Simulation summary

monoclinic Bi₂Sb₂Se₃Te₃ (010) surface (Cm), film 8.4 angstroms in thickness by r2SCAN+D3(BJ) → IP 5.41 eV